Calculated properties

## Zn solute atom at the [001] symmetric tilt Σ5 (310) grain boundary in face-centred cubic Al, replacing Al at the most open boundary site, coverage of one solute atom per 1.01 nm²
r2SCAN meta-GGA results
remark: this method missed its lab check
impurity segregation energy with respect to the substitutional position in bulk Al (negative = attractive): 0.05 eV